Computed values

CmO2 [Fm-3m], -0.5% biaxial strain in the (111) plane | DFT (r2SCAN) | volume per atom 13.1 Å3/atom